Computed values

When Sn substituting for In in Pd3Cu3In2 (Pmmm) (1 in 8) is calculated with r²SCAN+SOC, the density of states within about 0.4 eV of the Fermi level is 0.327 states/eV per atom.
We ran HISS on the (0 1 0) facet of ordered NiGe$_{0.25}$Si$_{0.75}$ (Pmn2$_1$) (10.4 Å thick) (remark: doubtful: it includes the strain energy of another functional's geometry) and found that its surface energy is 2.46 J/m².
When neutral Sc on the Hf site in Sc$_3$Hf$_2$ZrN$_6$ (C2/m) (36 atoms per supercell) is calculated with r²SCAN, the density of states within about 0.4 eV of the Fermi level is 0.212 states/eV per atom.
We ran r²SCAN+SOC on the (1 1 0) facet of ordered Mg$_{0.5}$Zn$_{0.5}$Ag (Fm$\bar{3}$m) (9.0 Å thick) (remark: doubtful: it includes the strain energy of another functional's geometry) and found that its surface energy is 0.96 J/m².
When Ca2MgRh2 (C2/m) is calculated with HISS, the calculated band gap is 0.00 eV.
When Ga$_8$Te$_5$Se$_2$S (Pm) is calculated with PET-OMAD-S+D3(BJ) (machine-learned potential), the formation energy is -0.35 eV per atom.
We ran HSE06+D3 on a sheet of LuSbI6 (C2) (2 layers) and found that its mean distance to the nearest neighbour is 2.988 Å, its height between the outermost atoms is 10.65 Å and its mean spacing of the layers is 7.173 Å.
When MgBi$_4$O$_8$ (P1) is calculated with TASK, the calculated widest gap near the Fermi level is 1.956 eV and the calculated gap between filled and empty levels is 1.244 eV.
When the (1 0 0) facet of TaNi$_5$ (C2/m) (7.6 Å thick) is calculated with optB88-vdW, the density of states within about 0.2 eV of the Fermi level is 1.164 states/eV per atom.
When the neutral Sc vacancy in YSc$_2$AlN$_4$ (C2/m) (32 atoms per supercell, pure elements as reference) is calculated with GGA-PBEsol (remark: doubtful), the formation energy is 8.94 eV.
When an Au atom occupying a Cu lattice site in wurtzite-stannite MgCu$_2$SiSe$_4$ (1 out of 8) is calculated with PET-OMat-S (machine-learned potential), the substitution energy is 0.54 eV.
We ran HSE on Co2Pt3NiCuAu (P-1) (remark: doubtful: it includes the strain energy of another functional's geometry) and found that its energy of mixing from Co2Pt3NiCu2 and Co2Pt3NiAu2 in the C2/m structure is -3.846 meV/atom.
We ran r²SCAN+D3(BJ) on an I atom occupying a Te lattice site (next to 3 Sb) in BiSb$_2$Te$_3$ (P$\bar{3}$m1) (1 out of 18) and found that its lattice constant a is 4.374 Å, its lattice constant c is 24.17 Å, its mean distance from the doped site to its 3 nearest neighbours is 3.245 Å and its change in volume per atom is 1.271 %.
We ran vdW-DF-cx on a two-dimensional (2D) nanosheet of TiTe$_2$ (titanium(IV) telluride) (P6$_3$mc) (3-layer slab) and found that its density of states within about 0.2 eV of the Fermi level is 0.497 states/eV per atom.
We ran GGA-PBEsol on neutral Na on the In site in NaCd$_2$InS$_4$ (I$\bar{4}$2m) (32 atoms per supercell, pure elements as reference) and found that its formation energy is 2.82 eV.
When a Cl atom occupying a B lattice site in PtB (platinum monoboride) (R$\bar{3}$m) (1 out of 14) is calculated with optB88-vdW (remark: doubtful: it includes the strain energy of another functional's geometry), the substitution energy is 2.98 eV.
When the (1 0 0) facet of HfTiCu$_3$ (P4/nmm) (9.5 Å thick) is calculated with mBEEF, the density of states within about 0.2 eV of the Fermi level is 0.659 states/eV per atom.
We ran N12 on Lu substituting for Sc in a sheet of ScOBr (1 in 8) (remark: doubtful: it includes the strain energy of another functional's geometry) and found that its substitution energy is -0.20 eV.
When L12 Pt$_3$Ag (Pm$\bar{3}$m) is calculated with BLYP, the density of states within about 0.4 eV of the Fermi level is 0.870 states/eV per atom.
We ran HSE on a film with its surfaces parallel to the (10$\bar{1}$0) planes of Ca$_3$RhIn$_3$Ge$_2$ (with a thickness of about 13 Å, orientation given in the ordered crystal's own axes) and found that its calculated band gap is 0.00 eV.
When Cu substituting for Cd (site 4 of 4) in Cd4HgSeTe4 (P1) (1 in 12) is calculated with PBEsol+D3(BJ) (remark: doubtful: it includes the strain energy of another functional's geometry), the substitution energy is 0.99 eV.
We ran SOGGA on Sn substituting for V (12-fold site) in V3B2 (P4/mbm) (1 in 18) and found that its density of states within about 0.4 eV of the Fermi level is 0.412 states/eV per atom.
We ran HISS+SOC on the (1 0 0) facet of CaZrV$_2$O$_8$ (I$\bar{4}$m2) (3.5 Å thick) and found that its calculated band gap is 5.14 eV.
When Hf$_6$CN$_5$ (C2/m) is calculated with MACE-MPA-0 (machine-learned potential), the volume is 11.7 Å³ per atom.